Zr2Zn3In3 in Pmmm, #47
functional: r2SCAN
Bader volume averaged over Zr sites: 16.2 Å^3
Bader volume averaged over Zn sites: 17.8 Å^3
Bader volume averaged over In sites: 22.3 Å^3

Cs2Ru2OF10 in P2/c, #13, 99Ru Mössbauer spectrum
functional: r2SCAN
Ru isomer shift relative to Ru metal: 0.07 mm/s
Ru Mössbauer quadrupole coupling constant e²qQ: -0.41 mm/s
EFG tensor eigenvalue Vzz for Ru: -5.24 ×10²¹ V/m²
asymmetry parameter of the electric field gradient at Ru: 0.33

RbSrHoBr6 in P-31c
functional: r2SCAN+rVV10
basal-plane hole effective mass: 16 m₀
mh* along c: 2.0 m₀

V3WMo3 in P2_1/m, #11
functional: r2SCAN
C44: 67.5 GPa
C55: 77.2 GPa
C66: 128 GPa
C15: -13.4 GPa
C25: -15.0 GPa
C35: 26.7 GPa